We ran r2SCAN on an N vacancy with added 2 H near the interface of Al2O3 on Al0.25Ga0.75N(0001) (1.5 Å into the Al0.25Ga0.75N from interface 1, the Ga face, (0001), of Al0.25Ga0.75N against Al2O3) (remark: one site in one model; the defect moves or rebonds away from this site; includes a wider rearrangement of the stack; a lower state of another sort isn't counted; an unsure charge correction; the passivant doesn't stay bonded at the defect; its depth differs with its charge; not checked against measurements) and found that its binding energy (positive if bound) relative to 2 separate atoms of interstitial H 5.0 Å into the Al0.25Ga0.75N (Fermi level at the VBM of Al0.25Ga0.75N) is 1.01 eV.